Relaxed structures from a DFT study of these cases:
- the reaction Zr* + NMe3(g) → Zr(NMe3)* at the added Zr atom (originally bonded to 6 F) on β-ZrF4(100) with one added ZrF4 unit
- the reaction Zr(NMe3)* + 4 F* → ZrF4(NMe3)(g) at the added Zr atom (originally bonded to 6 F) on β-ZrF4(100) with one added ZrF4 unit
- the reaction Zr* + 4 F* → ZrF4(g) at the added Zr atom (originally bonded to 6 F) on β-ZrF4(100) with one added ZrF4 unit
- the reaction Zr* + 4 F* + NMe3(g) → ZrF4(NMe3)(g) at the added Zr atom (originally bonded to 6 F) on β-ZrF4(100) with one added ZrF4 unit
- the etch reaction ZrF4(s) + NMe3(g) → ZrF4(NMe3)(g) of bulk ZrF4 (C2/c)
- the added Zr atom (originally bonded to 6 F) carrying 1 NMe3 on β-ZrF4(100) with one added ZrF4 unit

They can include metastable forms and reference structures, such as a clean host or a free molecule. Learned potentials proposed many of the starting structures, and made any amorphous part.

A slab (C3F132H9NZr33), relaxed in r2SCAN+rVV10 with the first 54 atoms held:
178
Lattice="12.5928 0 0 3.1541 12.1914 0 0 0 35" pbc="T T F"
F 8.293 0.229 6.013
F 3.203 1.425 6
F 3.574 6.325 6.014
F 11.076 7.521 6
F 10.513 4.226 6.604
F 6.764 6.041 6.618
F 5.794 10.322 6.604
F 14.638 12.137 6.617
F 1.495 4.386 6.896
F 9.369 10.482 6.896
F 5.878 0.895 7.079
F 13.751 6.991 7.079
F 4.005 3.724 7.285
F 11.879 9.819 7.285
Zr 4.113 1.719 7.613
Zr 2.83 5.574 7.57
Zr 11.987 7.815 7.613
Zr 10.704 11.67 7.57
F 10.845 2.102 8.087
F 6.126 8.197 8.088
F 8.74 5.354 8.188
F 4.021 11.45 8.188
F 11.486 5.972 8.32
F 6.767 12.068 8.32
F 4.787 5.819 8.4
F 12.66 11.915 8.4
Zr 11.532 0.152 8.48
Zr 10.416 4.125 8.471
Zr 6.812 6.248 8.48
Zr 5.697 10.221 8.471
F 7.436 0.999 9.049
F 2.662 2.151 9
F 2.717 7.094 9.049
F 10.536 8.247 9.001
F 0.376 1.393 9.327
F 5.309 2.244 9.284
F 8.855 3.015 9.265
F 12.305 3.808 9.312
F 6.688 4.335 9.289
F 8.249 7.488 9.327
F 13.182 8.34 9.285
F 4.135 9.111 9.265
F 7.586 9.904 9.312
F 14.561 10.431 9.289
F 2.225 4.56 9.396
F 10.1 10.656 9.396
F 10.72 0.757 10.428
Zr 7.088 2.545 10.386
Zr 1.327 2.974 10.4
F 10.132 5.055 10.414
F 6.001 6.853 10.428
Zr 2.369 8.641 10.386
Zr 9.201 9.069 10.4
F 5.413 11.15 10.414
F 14.082 7.052 11.44
F 9.709 7.297 11.446
F 6.194 0.982 11.461
F 1.838 1.193 11.457
F 8.64 1.626 11.481
F 3.102 3.357 11.484
F 5.613 3.495 11.544
F 8.035 4.029 11.47
F 3.928 7.744 11.511
F 10.994 9.43 11.45
F 3.318 10.142 11.477
F 8.668 10.75 11.521
F 12.287 2.456 11.564
F 13.415 4.63 11.572
F 7.553 8.559 11.555
F 13.509 9.587 11.556
Zr 9.385 5.388 12.331
F 7.493 6.174 12.311
F 12.225 0.097 12.36
Zr 10.608 1.469 12.361
F 10.3 3.486 12.368
Zr 5.892 7.559 12.37
F 5.582 9.593 12.415
Zr 4.669 11.483 12.351
F 5.085 5.701 12.806
F 11.393 5.683 12.762
F 6.675 11.806 12.774
F 12.996 11.786 12.762
F 10.587 11.312 13.014
F 12.466 7.893 13.142
Zr 12.168 9.926 13.135
F 4.625 1.794 13.21
Zr 4.3 3.808 13.166
F 2.684 5.179 13.206
Zr 13.39 5.998 13.192
Zr 8.694 12.082 13.166
F 9.388 6.75 13.935
F 2.216 7.418 13.887
F 1.492 0.61 13.99
F 6.913 1.221 14.046
F 9.29 1.803 13.963
F 2.601 2.805 13.958
F 6.272 3.643 14.02
F 8.661 4.347 14.019
F 4.633 7.941 14.048
F 7.126 7.892 14.034
F 10.523 9.004 13.973
F 8.371 10.156 13.979
F 11.803 1.857 14.082
F 13.053 4.06 14.076
F 14.017 9.753 14.126
F 3.892 10.403 14.077
F 4.894 0.178 15.142
Zr 0.977 2.304 15.125
Zr 7.84 2.759 15.133
F 4.182 4.444 15.125
F 12.764 6.324 15.117
Zr 8.878 8.397 15.102
Zr 3.07 8.796 15.13
F 11.938 10.879 15.072
F 10.597 7.62 16.047
F 9.637 3.157 16.105
F 3.544 6.934 16.116
F 0.216 0.689 16.25
F 8.268 0.969 16.246
F 2.662 1.417 16.188
F 6.066 2.302 16.232
F 1.928 3.791 16.242
F 14.026 8.216 16.22
F 7.31 9.184 16.194
F 9.696 10.036 16.189
F 8.216 6.864 16.339
F 7.462 4.324 16.449
F 15.057 10.418 16.427
F 12.17 3.079 16.487
F 4.657 9.189 16.486
Zr 4.534 1.184 17.042
Zr 3.352 5.1 17.047
Zr 11.172 11.207 16.982
F 12.103 9.389 17.082
F 5.409 5.478 17.168
Zr 12.392 7.257 17.188
F 6.834 11.476 17.221
F 14.069 5.914 17.308
F 6.285 0.067 17.434
F 11.523 5.41 17.394
F 4.056 3.165 17.471
F 13.089 11.758 17.631
Zr 6.133 9.691 17.912
Zr 15.166 11.808 17.9
Zr 10.702 3.468 17.954
Zr 7.312 5.813 17.958
F 6.208 7.626 18.014
F 4.503 11.208 18.056
F 9.19 4.901 18.184
F 11.746 1.524 18.451
F 9.3 2.321 18.582
F 10.768 7.676 18.581
F 8.084 9.617 18.623
F 10.564 10.447 18.744
F 13.262 7.736 18.806
F 4.369 1.074 18.92
F 3.448 5.329 18.913
F 8.348 7.096 19.187
F 6.739 4.803 19.444
F 11.498 3.922 19.622
F 14.91 11.005 19.578
F 5.595 9.565 19.708
Zr 9.6 8.761 19.95
H 11.722 6.173 20.373
H 9.493 5.33 20.495
F 10.908 9.598 21.056
F 8.182 9.029 21.189
C 11.599 6.667 21.332
H 12.22 7.559 21.369
C 9.348 5.818 21.453
N 10.178 7.04 21.526
H 8.299 6.079 21.576
H 11.906 5.972 22.12
H 9.647 5.127 22.248
C 10.028 7.597 22.894
H 10.648 8.482 22.998
H 8.988 7.859 23.066
H 10.343 6.841 23.62

A slab (C3F132H9NZr33), relaxed in r2SCAN+rVV10 with the first 54 atoms held:
178
Lattice="12.5928 0 0 3.1541 12.1914 0 0 0 35" pbc="T T F"
F 8.293 0.229 6.013
F 3.203 1.425 6
F 3.574 6.325 6.014
F 11.076 7.521 6
F 10.513 4.226 6.604
F 6.764 6.041 6.618
F 5.794 10.322 6.604
F 14.638 12.137 6.617
F 1.495 4.386 6.896
F 9.369 10.482 6.896
F 5.878 0.895 7.079
F 13.751 6.991 7.079
F 4.005 3.724 7.285
F 11.879 9.819 7.285
Zr 4.113 1.719 7.613
Zr 2.83 5.574 7.57
Zr 11.987 7.815 7.613
Zr 10.704 11.67 7.57
F 10.845 2.102 8.087
F 6.126 8.197 8.088
F 8.74 5.354 8.188
F 4.021 11.45 8.188
F 11.486 5.972 8.32
F 6.767 12.068 8.32
F 4.787 5.819 8.4
F 12.66 11.915 8.4
Zr 11.532 0.152 8.48
Zr 10.416 4.125 8.471
Zr 6.812 6.248 8.48
Zr 5.697 10.221 8.471
F 7.436 0.999 9.049
F 2.662 2.151 9
F 2.717 7.094 9.049
F 10.536 8.247 9.001
F 0.376 1.393 9.327
F 5.309 2.244 9.284
F 8.855 3.015 9.265
F 12.305 3.808 9.312
F 6.688 4.335 9.289
F 8.249 7.488 9.327
F 13.182 8.34 9.285
F 4.135 9.111 9.265
F 7.586 9.904 9.312
F 14.561 10.431 9.289
F 2.225 4.56 9.396
F 10.1 10.656 9.396
F 10.72 0.757 10.428
Zr 7.088 2.545 10.386
Zr 1.327 2.974 10.4
F 10.132 5.055 10.414
F 6.001 6.853 10.428
Zr 2.369 8.641 10.386
Zr 9.201 9.069 10.4
F 5.413 11.15 10.414
F 14.064 7.059 11.439
F 11.02 9.438 11.414
F 6.193 0.98 11.453
F 1.84 1.195 11.457
F 8.641 1.623 11.486
F 3.1 3.362 11.488
F 5.619 3.5 11.549
F 8.039 4.024 11.468
F 9.71 7.302 11.454
F 3.924 7.739 11.51
F 3.322 10.138 11.475
F 8.673 10.738 11.533
F 12.289 2.455 11.567
F 13.412 4.634 11.561
F 7.55 8.558 11.553
F 13.517 9.581 11.57
F 12.229 0.096 12.35
Zr 9.382 5.385 12.332
F 7.49 6.168 12.299
Zr 10.609 1.466 12.363
F 10.304 3.484 12.371
Zr 5.89 7.558 12.37
F 5.583 9.594 12.419
Zr 4.67 11.483 12.351
F 5.085 5.702 12.815
F 11.391 5.687 12.766
F 6.676 11.813 12.763
F 13.005 11.783 12.777
F 10.595 11.339 12.988
Zr 12.154 9.926 13.127
F 4.627 1.797 13.187
Zr 4.3 3.809 13.171
F 2.682 5.177 13.21
Zr 13.39 5.994 13.185
F 12.452 7.897 13.191
Zr 8.694 12.091 13.165
F 10.429 9.024 13.84
F 9.361 6.722 13.946
F 2.219 7.431 13.865
F 1.495 0.608 13.992
F 9.29 1.799 13.97
F 2.615 2.799 13.97
F 6.263 3.633 14.039
F 13.049 4.025 14.044
F 8.658 4.328 14.012
F 7.138 7.881 14.025
F 8.348 10.203 14.014
F 6.908 1.224 14.058
F 11.796 1.832 14.092
F 4.636 7.946 14.05
F 14.003 9.76 14.14
F 3.883 10.404 14.075
F 4.883 0.225 15.141
Zr 0.975 2.302 15.126
Zr 7.846 2.751 15.14
F 4.178 4.448 15.129
F 12.829 6.264 15.113
Zr 8.89 8.408 15.082
Zr 3.055 8.797 15.125
F 11.888 10.828 15.071
F 10.714 7.659 15.854
F 9.623 3.152 16.133
F 3.539 6.928 16.109
F 7.267 9.191 16.126
F 8.27 0.945 16.247
F 2.659 1.428 16.203
F 1.917 3.799 16.234
F 14.02 8.203 16.227
F 9.707 9.988 16.225
F 0.23 0.68 16.264
F 6.101 2.318 16.286
F 7.484 4.377 16.416
F 8.324 6.931 16.425
F 15.054 10.413 16.444
F 12.165 3.066 16.491
F 4.643 9.18 16.482
Zr 4.538 1.195 17.046
Zr 3.339 5.106 17.047
Zr 11.178 11.192 17.013
F 12.139 9.405 17.123
F 5.416 5.456 17.167
Zr 12.36 7.245 17.162
F 6.826 11.487 17.212
F 11.463 5.401 17.313
F 14.062 5.908 17.328
F 6.272 0.037 17.422
F 4.047 3.171 17.473
F 13.101 11.779 17.627
Zr 7.313 5.816 17.939
Zr 6.146 9.689 17.866
Zr 15.171 11.814 17.909
Zr 10.708 3.478 17.974
F 6.216 7.614 17.973
F 4.5 11.17 18.085
F 9.164 4.897 18.241
F 10.611 7.709 18.327
F 11.763 1.535 18.468
F 8.108 9.543 18.488
F 9.316 2.323 18.612
F 10.625 10.49 18.817
F 4.373 1.077 18.922
F 3.469 5.351 18.909
F 13.109 7.629 18.851
F 8.32 7.112 19.261
F 6.723 4.904 19.485
F 11.504 3.997 19.617
F 14.906 11.033 19.598
F 5.729 9.535 19.703
Zr 9.593 8.732 19.888
F 11.303 8.724 20.718
H 9.319 5.577 20.831
F 8.767 10.069 20.973
H 7.256 6.696 21.272
H 10.858 6.244 21.427
C 9.798 6.114 21.647
N 9.162 7.44 21.821
C 7.71 7.282 22.065
H 7.245 8.267 22.11
H 9.694 5.525 22.564
H 10.83 8.198 22.868
H 7.552 6.766 23.017
C 9.757 8.104 23.004
H 9.318 9.092 23.118
H 9.548 7.504 23.896

A slab (C3F132H9NZr33), relaxed in r2SCAN+rVV10 with the first 54 atoms held:
178
Lattice="12.5928 0 0 3.1541 12.1914 0 0 0 35" pbc="T T F"
F 8.293 0.229 6.013
F 3.203 1.425 6
F 3.574 6.325 6.014
F 11.076 7.521 6
F 10.513 4.226 6.604
F 6.764 6.041 6.618
F 5.794 10.322 6.604
F 14.638 12.137 6.617
F 1.495 4.386 6.896
F 9.369 10.482 6.896
F 5.878 0.895 7.079
F 13.751 6.991 7.079
F 4.005 3.724 7.285
F 11.879 9.819 7.285
Zr 4.113 1.719 7.613
Zr 2.83 5.574 7.57
Zr 11.987 7.815 7.613
Zr 10.704 11.67 7.57
F 10.845 2.102 8.087
F 6.126 8.197 8.088
F 8.74 5.354 8.188
F 4.021 11.45 8.188
F 11.486 5.972 8.32
F 6.767 12.068 8.32
F 4.787 5.819 8.4
F 12.66 11.915 8.4
Zr 11.532 0.152 8.48
Zr 10.416 4.125 8.471
Zr 6.812 6.248 8.48
Zr 5.697 10.221 8.471
F 7.436 0.999 9.049
F 2.662 2.151 9
F 2.717 7.094 9.049
F 10.536 8.247 9.001
F 0.376 1.393 9.327
F 5.309 2.244 9.284
F 8.855 3.015 9.265
F 12.305 3.808 9.312
F 6.688 4.335 9.289
F 8.249 7.488 9.327
F 13.182 8.34 9.285
F 4.135 9.111 9.265
F 7.586 9.904 9.312
F 14.561 10.431 9.289
F 2.225 4.56 9.396
F 10.1 10.656 9.396
F 10.72 0.757 10.428
Zr 7.088 2.545 10.386
Zr 1.327 2.974 10.4
F 10.132 5.055 10.414
F 6.001 6.853 10.428
Zr 2.369 8.641 10.386
Zr 9.201 9.069 10.4
F 5.413 11.15 10.414
F 6.202 0.954 11.43
F 1.827 1.185 11.442
F 14.062 7.052 11.437
F 8.64 1.641 11.487
F 3.085 3.33 11.503
F 8.031 4.051 11.468
F 13.381 4.647 11.524
F 9.702 7.292 11.45
F 3.913 7.737 11.504
F 10.985 9.45 11.468
F 3.31 10.148 11.473
F 8.681 10.738 11.544
F 12.283 2.455 11.563
F 5.628 3.483 11.563
F 7.555 8.557 11.554
F 13.502 9.559 11.561
Zr 4.664 11.489 12.344
F 12.212 0.091 12.381
Zr 10.604 1.464 12.37
F 10.297 3.489 12.387
Zr 9.38 5.387 12.353
F 7.489 6.186 12.366
Zr 5.891 7.559 12.359
F 5.565 9.58 12.385
F 5.084 5.695 12.756
F 11.393 5.693 12.761
F 6.666 11.787 12.763
F 12.967 11.776 12.752
F 4.591 1.79 13.135
F 2.683 5.159 13.11
Zr 13.4 5.976 13.142
F 10.565 11.304 13.131
Zr 4.307 3.819 13.183
F 12.493 7.89 13.222
Zr 12.161 9.916 13.171
Zr 8.681 12.099 13.157
F 6.879 1.305 13.946
F 2.224 7.334 13.927
F 10.456 8.942 13.912
F 1.517 0.669 13.954
F 9.293 1.779 13.977
F 13.096 4.023 14.005
F 8.642 4.306 14.044
F 9.384 6.735 13.961
F 4.611 7.889 14.015
F 7.093 7.975 14.049
F 14.131 9.755 14.046
F 8.312 10.189 14.02
F 11.804 1.876 14.073
F 2.689 2.837 14.088
F 6.206 3.667 14.106
F 3.948 10.422 14.069
F 4.862 0.233 15.121
Zr 0.977 2.315 15.134
F 4.135 4.633 15.106
F 12.771 6.225 15.093
Zr 8.844 8.448 15.1
Zr 3.084 8.794 15.08
F 12.006 10.616 15.103
Zr 7.824 2.708 15.152
F 0.185 0.645 16.147
F 8.126 0.836 16.129
F 13.918 8.239 16.114
F 9.75 10.042 16.144
F 9.585 3.011 16.201
F 8.143 6.794 16.168
F 10.551 7.661 16.162
F 2.59 1.446 16.263
F 6.065 2.247 16.27
F 1.868 3.918 16.261
F 3.52 7.037 16.251
F 4.828 9.22 16.252
F 7.447 9.176 16.419
F 12.17 3.041 16.475
F 7.457 4.267 16.501
F 15.235 10.232 16.519
F 13.308 11.813 16.935
Zr 12.368 7.2 17.014
Zr 4.509 1.141 17.062
Zr 3.349 5.124 17.068
F 11.417 5.383 17.098
Zr 11.202 11.181 17.125
F 5.409 5.442 17.208
F 6.764 11.462 17.203
F 4.044 3.169 17.387
F 12.158 9.353 17.352
F 14.063 6.082 17.478
F 9.347 12.151 17.495
Zr 15.11 11.839 17.806
Zr 7.35 5.855 17.876
Zr 5.949 9.689 17.903
Zr 10.726 3.524 17.978
F 6.221 7.617 17.978
F 4.475 11.323 18.068
F 9.211 4.975 18.183
F 11.709 1.529 18.433
F 10.15 9.886 18.745
F 9.361 2.498 18.827
F 8.574 7.365 18.752
F 11.695 11.917 18.81
F 4.301 1.097 18.941
F 3.433 5.244 18.941
F 11.997 7.294 18.873
F 7.549 9.769 19.136
F 11.799 4.06 19.438
F 4.825 9.221 19.358
F 14.594 10.928 19.382
F 6.851 5.222 19.578
H 12.244 10.124 20.115
Zr 9.222 8.777 20.174
H 10.446 11.71 20.599
F 10.03 7.233 20.927
H 12.355 8.61 21.046
C 12.13 9.675 21.096
F 8.019 9.174 21.592
N 10.74 9.855 21.577
C 10.38 11.292 21.601
H 12.825 10.164 21.785
H 9.369 11.401 21.994
H 11.074 11.838 22.248
H 10.901 8.252 22.933
C 10.645 9.309 22.949
H 9.631 9.431 23.322
H 11.344 9.845 23.599

A slab (C3F132H9NZr33), relaxed in r2SCAN+rVV10 with the first 54 atoms held:
178
Lattice="12.5928 0 0 3.1541 12.1914 0 0 0 35" pbc="T T F"
F 8.293 0.229 6.013
F 3.203 1.425 6
F 3.574 6.325 6.014
F 11.076 7.521 6
F 10.513 4.226 6.604
F 6.764 6.041 6.618
F 5.794 10.322 6.604
F 14.638 12.137 6.617
F 1.495 4.386 6.896
F 9.369 10.482 6.896
F 5.878 0.895 7.079
F 13.751 6.991 7.079
F 4.005 3.724 7.285
F 11.879 9.819 7.285
Zr 4.113 1.719 7.613
Zr 2.83 5.574 7.57
Zr 11.987 7.815 7.613
Zr 10.704 11.67 7.57
F 10.845 2.102 8.087
F 6.126 8.197 8.088
F 8.74 5.354 8.188
F 4.021 11.45 8.188
F 11.486 5.972 8.32
F 6.767 12.068 8.32
F 4.787 5.819 8.4
F 12.66 11.915 8.4
Zr 11.532 0.152 8.48
Zr 10.416 4.125 8.471
Zr 6.812 6.248 8.48
Zr 5.697 10.221 8.471
F 7.436 0.999 9.049
F 2.662 2.151 9
F 2.717 7.094 9.049
F 10.536 8.247 9.001
F 0.376 1.393 9.327
F 5.309 2.244 9.284
F 8.855 3.015 9.265
F 12.305 3.808 9.312
F 6.688 4.335 9.289
F 8.249 7.488 9.327
F 13.182 8.34 9.285
F 4.135 9.111 9.265
F 7.586 9.904 9.312
F 14.561 10.431 9.289
F 2.225 4.56 9.396
F 10.1 10.656 9.396
F 10.72 0.757 10.428
Zr 7.088 2.545 10.386
Zr 1.327 2.974 10.4
F 10.132 5.055 10.414
F 6.001 6.853 10.428
Zr 2.369 8.641 10.386
Zr 9.201 9.069 10.4
F 5.413 11.15 10.414
F 14.059 7.06 11.436
F 11.029 9.433 11.399
F 6.192 0.981 11.456
F 1.841 1.195 11.456
F 8.64 1.624 11.485
F 3.096 3.362 11.497
F 8.038 4.026 11.468
F 9.711 7.302 11.453
F 3.924 7.738 11.511
F 3.322 10.139 11.475
F 8.674 10.732 11.541
F 12.289 2.456 11.566
F 5.618 3.5 11.551
F 13.412 4.638 11.557
F 7.548 8.557 11.55
F 13.518 9.579 11.57
Zr 9.383 5.384 12.33
F 7.489 6.169 12.302
F 12.231 0.098 12.351
Zr 10.609 1.466 12.365
F 10.303 3.483 12.366
Zr 5.89 7.559 12.369
F 5.583 9.597 12.421
Zr 4.672 11.487 12.352
F 5.087 5.704 12.818
F 11.391 5.683 12.774
F 6.678 11.815 12.765
F 13.008 11.78 12.776
F 10.6 11.346 12.966
Zr 12.147 9.923 13.112
F 4.63 1.796 13.191
Zr 4.303 3.81 13.177
F 2.684 5.179 13.213
Zr 13.394 5.993 13.18
F 12.444 7.893 13.198
Zr 8.696 12.093 13.171
F 2.221 7.445 13.847
F 10.409 9.036 13.815
F 9.358 6.719 13.94
F 1.498 0.615 13.994
F 9.286 1.799 13.968
F 2.626 2.798 13.989
F 6.266 3.626 14.043
F 13.053 4.017 14.031
F 8.664 4.326 14.013
F 7.142 7.894 14.023
F 8.348 10.22 14.036
F 6.908 1.212 14.081
F 11.796 1.839 14.089
F 4.639 7.951 14.052
F 13.983 9.76 14.146
F 3.873 10.408 14.072
Zr 0.974 2.311 15.132
F 4.184 4.451 15.132
F 12.873 6.244 15.118
Zr 8.891 8.395 15.085
Zr 3.052 8.799 15.12
F 11.867 10.849 15.056
F 4.875 0.238 15.159
Zr 7.851 2.76 15.15
F 10.77 7.657 15.782
F 9.627 3.128 16.143
F 3.527 6.933 16.096
F 7.286 9.187 16.145
F 0.201 0.68 16.239
F 2.644 1.433 16.236
F 1.913 3.83 16.233
F 14.02 8.201 16.229
F 9.716 9.97 16.229
F 8.283 0.936 16.251
F 6.114 2.306 16.309
F 7.49 4.381 16.412
F 8.347 6.924 16.424
F 15.03 10.42 16.429
F 12.169 3.071 16.498
F 4.634 9.192 16.484
Zr 11.181 11.19 16.979
Zr 4.54 1.199 17.055
Zr 3.348 5.118 17.056
Zr 12.351 7.247 17.142
F 12.163 9.425 17.094
F 5.412 5.488 17.152
F 6.842 11.492 17.243
F 11.464 5.417 17.296
F 6.293 0.015 17.447
F 14.069 5.948 17.383
F 4.045 3.172 17.471
F 13.072 11.768 17.68
Zr 6.143 9.684 17.88
Zr 15.171 11.812 17.893
Zr 10.718 3.491 17.991
Zr 7.322 5.809 17.98
F 6.219 7.623 17.982
F 4.499 11.212 18.051
F 9.188 4.892 18.228
F 10.54 7.781 18.198
F 11.768 1.514 18.465
F 8.092 9.567 18.548
F 9.346 2.322 18.658
F 10.616 10.397 18.816
F 4.438 1.083 18.939
F 3.486 5.344 18.918
F 12.992 7.69 18.877
F 8.283 7.054 19.297
F 6.698 4.715 19.375
F 11.64 3.962 19.569
F 14.896 10.983 19.569
F 5.618 9.566 19.683
Zr 9.636 8.7 19.873
H 12.487 10.45 20.268
H 10.534 11.85 20.633
F 10.529 7.309 20.81
H 12.633 8.896 21.108
F 8.255 9.106 21.128
C 12.295 9.927 21.2
N 10.847 9.946 21.507
C 10.359 11.341 21.577
H 9.293 11.337 21.796
H 12.854 10.423 21.999
H 10.888 11.88 22.369
H 11.033 8.308 22.821
C 10.644 9.322 22.836
H 9.582 9.302 23.066
H 11.174 9.909 23.594

A molecule (C3F4H9NZr), relaxed in r2SCAN+rVV10:
18
C3F4H9NZr
Zr 1.453 0.261 -1.495
F 0.019 1.29 -2.255
F 2.781 0.498 -2.86
F 1.282 -1.654 -1.539
F 2.387 1.026 0.001
N -0.241 -0.043 0.248
C -1.427 -0.693 -0.334
C -0.617 1.27 0.796
C 0.31 -0.888 1.321
H -2.199 -0.841 0.43
H -1.827 -0.067 -1.13
H -1.141 -1.661 -0.744
H -1.377 1.158 1.579
H 0.265 1.748 1.221
H -1.016 1.893 -0.003
H -0.432 -1.035 2.115
H 1.192 -0.406 1.741
H 0.589 -1.856 0.909
